At the BEEF-vdW on rev-vdW-DF2 geometries level, an ordered monolayer of the alcohol C10H5F17O (R-OH → RO* + H*, R = 1H,1H,2H,2H-perfluorodecyl, H* on a surface anion) on bare GaN(10-10) surface (2.43 × 10¹⁴ molecules/cm², 2 per cell) (remark: this kind of calculation missed its lab check; such changes were mostly too negative) shows a change in work function after coating, taken as the vacuum-level step with band bending neglected of -0.02 eV.

According to BEEF-vdW on rev-vdW-DF2 geometries, an ordered monolayer of the phosphonic acid C12H27O3P (R-PO(OH)2 → RPO3* + H2, R = dodecyl) on adsorbate-free Al(111) surface (4.84 × 10¹⁴ molecules/cm², 1 per cell) (remark: this kind of calculation missed its lab check; such changes were mostly too negative; a thicker slab binds a little more weakly; the molecules pull a cation off the surface, and may etch it) has a ΔΦ of -1.74 eV.